Calculated properties

Q: What does PBEsol give for Na2LaSbS4 [P2/m]?
A: The hole mass (harmonic mean over directions) is 0.489 m_e, the shear modulus (Hill average) is 25.19 GPa, the Young's modulus (Hill average) is 63.29 GPa, the highest zone-centre vibration of the computed cell is 264.1 cm⁻¹, the Poisson's ratio (Hill average) is 0.256 and the longitudinal speed of sound in a polycrystal is 4.486 km/s.

Q: What does rVV10 give for a two-dimensional structure of ScSbSe2Te [Cm] (1L nanosheet)?
A: The hole mass (harmonic mean over directions) is 0.482 m_e.

Q: What does LDA give for ScOBr [Pmmn]?
A: The hole mass (harmonic mean over directions) is 1.557 m_e.

Q: What does PBEsol+D3 give for Al3AsSb2 [I-4m2]?
A: The hole mass (harmonic mean over directions) is 0.185 m_e.

Task: estimate the PBEsol result for ordered Mg0.25Zn0.75S0.5Se0.5 [Pmm2].
Answer: hole mass (harmonic mean over directions) 0.398 m_e

Q: What does optPBE-vdW give for Ti3Pb2O8 [C2/m]?
A: The hole mass (harmonic mean over directions) is 0.748 m_e.

Task: estimate the mBEEF result for K2HSBr [P21/m] (remark: doubtful).
Answer: hole mass (harmonic mean over directions) 2.401 m_e

Q: What does r2SCAN give for Ti2La2O7 [C2/m] (remark: doubtful)?
A: The hole mass (harmonic mean over directions) is 1.615 m_e.

Task: estimate the MS2 result for SnO2 [P6_3/mmc] (remark: doubtful).
Answer: hole mass (harmonic mean over directions) 3.658 m_e

Task: estimate the optPBE-vdW result for ordered Cd2SnSe0.5S3.5 [Pm].
Answer: hole mass (harmonic mean over directions) 0.769 m_e

Task: estimate the r2SCAN+D3(BJ) result for a two-dimensional structure of AlAsSiS [P3m1] (1L nanosheet).
Answer: hole mass (harmonic mean over directions) 0.178 m_e

Q: What does rVV10 give for a two-dimensional structure of GeSe [R-3m] (3 layers thick)?
A: The hole mass (harmonic mean over directions) is 0.376 m_e.

Task: estimate the AK13 result for Mg4HgCdS4Se2 [Pm].
Answer: hole mass (harmonic mean over directions) 0.621 m_e

Task: estimate the HSE12s result for a sheet of Mo2S3Te [C2/m] (2 layers) (remark: doubtful).
Answer: hole mass (harmonic mean over directions) 2.623 m_e

Q: What does r2SCAN give for Bi2Co2TaSc [Pmn2_1] (remark: doubtful)?
A: The hole mass (harmonic mean over directions) is 0.628 m_e.

Task: estimate the r2SCAN result for Al2Ga3InN6 [C2] (remark: doubtful).
Answer: hole mass (harmonic mean over directions) 0.511 m_e

Q: What does PBEsol give for Fr2Te3 [Cmc2_1] (remark: doubtful)?
A: The hole mass (harmonic mean over directions) is 0.531 m_e.

Task: estimate the r2SCAN result for In2MgTe4 [Ama2].
Answer: hole mass (harmonic mean over directions) 0.498 m_e

Q: What does r2SCAN+D3(BJ) give for NbTaFeS6 [P1] (remark: doubtful)?
A: The hole mass (harmonic mean over directions) is 2.713 m_e.

Task: estimate the PBEsol result for SrTe3 [P-42_1m].
Answer: hole mass (harmonic mean over directions) 0.696 m_e and median energy of the optical transitions 2.085 eV

Task: estimate the r2SCAN result for ordered Cd0.6Hg0.4S0.2Te0.8 [R3m] (remark: doubtful: the gap is so narrow that the bands may be inverted).
Answer: hole mass (harmonic mean over directions) 0.069 m_e

Q: What does LDA give for Bi2SrBa3S [Immm] (remark: doubtful)?
A: The hole mass (harmonic mean over directions) is 0.417 m_e.

Q: What does r2SCAN+D3(BJ) give for SiSe [Cmc2_1]?
A: The hole mass (harmonic mean over directions) is 1.025 m_e.

Experiment gives CaMoO4 (I41/a) a shear modulus of 39.9 GPa (powellite, single crystal, 298 K, isotropic average), a Young's modulus of 103 GPa, a C11 of 144.7 GPa (single crystal), a C12 of 66.4 GPa (tetragonal, single crystal, 298 K) and a C13 of 47 GPa (powellite, single crystal, 298 K).
Task: estimate the r2SCAN result for scheelite-type CaMoO4 [I41/a].
Answer: hole mass (harmonic mean over directions) 2.155 m_e, shear modulus (Hill average) 41.18 GPa, Young's modulus (Hill average) 106.4 GPa, elastic constant C11 151.8 GPa, elastic constant C12 66.60 GPa and elastic constant C13 50.29 GPa

Q: What does rev-vdW-DF2 give for a two-dimensional structure of ordered Sn0.5Ge0.5SSe [P2_1/m] (2 layers thick)?
A: The hole mass (harmonic mean over directions) is 0.407 m_e.

Q: What does r2SCAN+D3(BJ) give for a two-dimensional structure of Pd2GeO6 [C2/m] (3 layers thick)?
A: The hole mass (harmonic mean over directions) is 2.312 m_e.

Task: estimate the HSE06 result for LiSbO2 [P4/nmm].
Answer: hole mass (harmonic mean over directions) 0.475 m_e

Task: estimate the r2SCAN+D3(BJ) result for K3RbCdP2 [R3m].
Answer: hole mass (harmonic mean over directions) 2.379 m_e

Task: estimate the WC result for ordered AlP0.2Sb0.6As0.2 [Cm].
Answer: hole mass (harmonic mean over directions) 0.318 m_e and energy of mixing from Al5PAs4 and Al5PSb4 in the Imm2 structure 10.54 meV/atom

Task: estimate the r2SCAN result for Ga6As5Sb [Cm].
Answer: hole mass (harmonic mean over directions) 0.114 m_e

Task: estimate the vdW-DF-C09 result for BiSrSe2F [P4/nmm].
Answer: hole mass (harmonic mean over directions) 0.217 m_e

Q: What does r2SCAN give for NbBi2NaO6 [P2_1/c] (remark: doubtful)?
A: The hole mass (harmonic mean over directions) is 0.833 m_e.